wurtzite aluminium nitride [P6$_{3}$mc, No. 186], aluminum-site titanium adjacent to aluminum-site zirconium, charge -1, spin 1/2, about Cs symmetry, nucleus: Al with 4 N at 1.84 to 1.90 Å, 3.27 Å from the atom with the most spin, mean of 2 alike by DD-PBE0 on HSE06 geometries (remark: the ground state is unsure; the isotropic part lacks core polarization) => ²⁷Al Fermi contact coupling A$_{iso}$ 16.1 MHz, b(²⁷Al) = (A$_{∥}$ − A$_{iso}$)/2 1.02 MHz